{"compound": "ZnCdO2", "space_group": "Cm", "system": "+2% biaxial strain in the (001) plane", "method": "DFT (PBEsol)", "lattice constant a [Å]": 17.91, "lattice constant b [Å]": 3.428, "lattice constant c [Å]": 5.849, "density [g/cm³]": 6.229, "mean distance to the nearest neighbour [Å]": 2.030, "shortest distance from Zn to its first shell of neighbours [Å]": 1.956}